Simulation summary

When NiPSe3 (R3) is calculated with rev-vdW-DF2 (remark: doubtful: the gap is so narrow that the bands may be inverted), the CBM effective mass is 0.57 m0.

We ran DFT (PBEsol) on MnS5Zn4 (P3m1) ((11-20)-plane biaxial strain: -0.8%) and found that its CBM effective mass is 2.61 m0.

We ran DFT (PBE) on InNbO6Sn2 (Amm2) and found that its CBM effective mass is 0.80 m0.

We ran r2SCAN+rVV10+SOC on AsF6Tl (R-3) and found that its CBM effective mass is 0.88 m0.

When O2Si (Ima2) ((001)-plane biaxial strain: +1%) is calculated with DFT (PBEsol), the CBM effective mass is 0.61 m0. In the lab, O2Si (amorphous) shows an electron mass of 0.5 m_e (film, tunnelling effective mass, thermally grown thin oxide, Fowler-Nordheim tunnelling).

We ran rev-vdW-DF2 on Pb6SSe2Te3 (P3m1) and found that its CBM effective mass is 0.36 m0.

We ran DFT (PBE) on Ga3AlO6 (Cm) (+3% uniaxial strain along [001]) and found that its CBM effective mass is 0.27 m0.

When O5SiW (Pm) (ε_biax = +1.5% in the (001) plane, all other strains zero) is calculated with rev-vdW-DF2 (remark: doubtful), the CBM effective mass is 2.43 m0.

When AsFeS (P21/c) (sheared by +4.5% between the [100] and [010] axes) is calculated with WC (remark: doubtful), the CBM effective mass is 0.82 m0.

We ran WC on GaInLa2O6 (R-3) and found that its CBM effective mass is 0.49 m0.

When AlO4Sb (P3121) is calculated with LAK, the CBM effective mass is 0.46 m0.

We ran DFT (PBE) on orthorhombic InLaO3 (Pnma) (+0.75% uniaxial deformation along [010]) and found that its CBM effective mass is 0.48 m0.

We ran GFN1-xTB (tight binding) on ordered W0.5Mo0.5S2 (R3m) (remark: doubtful: it relaxed to a cell whose proportions differ from the given one's by over 8%) and found that its CBM effective mass is 0.86 m0.

When GaAlN2 (P3m1) (+3% biaxial strain in the (0001) plane, other dimensions held) is calculated with revPBE+D3(BJ), the CBM effective mass is 0.22 m0.

When Al2As3Ga (Imm2) is calculated with rev-vdW-DF2, the CBM effective mass is 0.09 m0.

We ran DFT (PBEsol) on BrGeI2Rb (Cm) (+2.4% uniaxial deformation along [001]) and found that its CBM effective mass is 0.24 m0.

We ran DFT (PBE) on HfZr3S8 (Amm2) and found that its CBM effective mass is 0.19 m0.

We ran DFT-LDA on Al3AsP2 (P3m1) ((0001)-plane biaxial strain: +0.8%) and found that its CBM effective mass is 0.32 m0.

When BaHfO6SnSr (Pmmm) (-0.8% uniaxial deformation along [010]) is calculated with DFT-LDA, the CBM effective mass is 0.35 m0.

We ran WC on GeSc4Te7 (P-3m1) and found that its CBM effective mass is 0.59 m0.

We ran r2SCAN meta-GGA on GePbSb2Se4Te (Cm) (remark: doubtful: the gap is so narrow that the bands may be inverted) and found that its CBM effective mass is 0.08 m0.

We ran rev-vdW-DF2 on ordered Sn0.5Si0.5C (P-3m1) and found that its CBM effective mass is 0.27 m0.

We ran DFT (PBEsol) on Ba3Hf2O9Zr (P-3m1) and found that its CBM effective mass is 0.46 m0.

When KLaO6Ti2 (Pmm2) (sheared by +5.4% between the [001] and [010] axes) is calculated with DFT (PBE), the CBM effective mass is 0.59 m0.